hexagonal Al5W [P6322], cobalt replacing tungsten, dopant: Co, 12.5%
functional: DFT (PBEsol)
density of states within about 0.4 eV of the Fermi level: 0.239 states/eV per atom

ilmenite TiNiO3, iridium replacing nickel, on 1 of 8 sublattice sites
functional: BEEF-vdW
remark: doubtful: it includes the strain energy of another functional's geometry
substitution energy: 2.01 eV

V5RuFe4 [P4/mmm], (110) surface, 8.1 Å film
functional: DFT (PBEsol)
work function: 4.64 eV

monoclinic Pt2Ti2S3Se5 [Pm], chlorine replacing sulfur (site 3 of 3), dopant: Cl, 16.7%
functional: r2SCAN+D3(BJ)
lattice constant a: 6.195 Å
lattice constant b: 3.574 Å
lattice constant c: 11.31 Å
mean distance from the doped site to its 3 nearest neighbours: 2.543 Å
change in volume per atom: 0.188 %